Calculated properties

r2SCAN run on cobalt substituted for silicon at the (011) twin boundary in C54-structured TiSi₂, most stable site, one solute atom per 1.13 nm², with a the shortest axis and c the longest finished: shortest Co–Si interatomic distance involving the solute = 2.31 Å, shortest Co–Ti interatomic distance involving the solute = 2.52 Å, Bader charge on the Co solute atom = -0.43 e, Hirshfeld-projected local moment on the Co impurity atom = 1.47 μ_B, site volume of the Co solute from Voronoi tessellation = 13.5 Å³